When the (210) surface of Al1 Rh1 (space group Pm-3m, No. 221) (outer planes as cut: Rh/Al/Rh/Al at depths of 0.0/0.7/1.3/2.0 Å) is calculated with RPBE//rev-vdW-DF2 (remark: not checked against measurements), the workfunction is 4.17 eV.